First-principles data

With DFT (r2SCAN), we obtain for K2LiBO3 (space group No. 5) a density of 2.53 g/cm³, an energy above competing phases of -14 meV/atom and a cohesive energy of 4.80 eV/atom. In the lab, it shows a density of 2.42 g/cm³ (single crystal, directly measured density). With DFT (r2SCAN), we obtain for NaPr2OsO6 (space group P21/c) a spin polarisation of a current along its best direction of 0.0 %, a largest altermagnetic splitting of 0.00 eV, a mean altermagnetic splitting of 0.000 eV and a lead of the best altermagnetic order over the best other of -0.6 meV per magnetic atom. With PBE0, we obtain for lithium tetrafluoroborate (space group No. 63) a theoretical least direct gap of 11.87 eV, a density of 2.43 g/cm³ and an energy above competing phases of 19 meV/atom. In the lab, LiBF4 (orthorhombic) shows a density of 1.967 g/cm³. With r2SCAN+U, we obtain for Sr2Hg2FeO5 (space group No. 166) a largest atomic moment of 3.67 μB, a magnetisation of 0.00 T and a lead of parallel spins over the best other order of -81 meV per magnetic atom. Calculations on Li5ZnSnSb (space group No. 160) with r2SCAN+rVV10 yield a formation energy of -0.53 eV per atom. Calculations on cesium antimony bromide (space group No. 164) with r2SCAN+rVV10 yield a theoretical band gap of 2.02 eV. Experimentally, it has a band gap of 2.36 eV (trigonal). Calculations on Mn2FeSe4 (space group No. 227) with DFT (r2SCAN) yield a formation energy of -0.70 eV per atom. Calculations on BaSrPI (space group No. 166) with DD-RSH-CAM with spin-orbit coupling yield a theoretical band gap of 2.57 eV. With r2SCAN+rVV10, we obtain for Sc2InCl5F2 (space group No. 12) a shear modulus of 17 GPa and a Young's modulus of 42 GPa. Calculations on Ba5Mn2O7 (space group No. 2) with r2SCAN+U yield a largest atomic moment of 3.82 μB, a magnetisation of 0.00 T and a lead of parallel spins over the best other order of -115.2 meV per magnetic atom. With DFT-PBE, we obtain for barium monoferrite (space group No. 97) a theoretical least direct gap of 1.33 eV. Calculations on tetragonal yttrium niobate with DFT-PBE yield a density of 5.37 g/cm³ and a cohesive energy of 7.11 eV/atom. In experiments on it, the density is 5.7 g/cm³ (fergusonite, tetragonal, natural mineral).